Computed values

Crystal; Space group; Case; Theory; Remark; Zirconium-91 principal hyperfine coupling (smallest in magnitude) [MHz]; A(⁹¹Zr) principal value (middle in magnitude) [MHz]; Largest-magnitude principal value of the ⁹¹Zr hyperfine tensor [MHz]
monoclinic ZrO2; P21/c; N interstitial, charge +2, spin 1/2, about C1 symmetry, nucleus: Zr with 7 O at 2.02 to 2.26 Å and 1 N at 2.61 Å, 2.61 Å from the atom with the most spin; HSE06; "the isotropic part is numerically unsure by about 3 MHz; the isotropic part lacks core polarization"; -6.97; -8.04; -10.4